Calculated properties

| formula | symmetry | method | mean density of states in a window of roughly ±0.2 eV centred on EF [states/eV per atom] | shear modulus (VRH average) [GPa] | isotropic Young's modulus in the Voigt–Reuss–Hill (VRH) scheme [GPa] | elastic stiffness constant C11 [GPa] | elastic stiffness constant C12 [GPa] | elastic stiffness constant C13 [GPa] |
|---|---|---|---|---|---|---|---|---|
| Y3AgAl3Ge2 | P-62m | PBEsol | 0.450 | 51.41 | 129.2 | 135.7 | 64.07 | 58.29 |